Compound; Symmetry; Method; Calculated band gap Eg [eV]
monoclinic Pd3KBr7; P2; hybrid DFT (HSE06); 2.3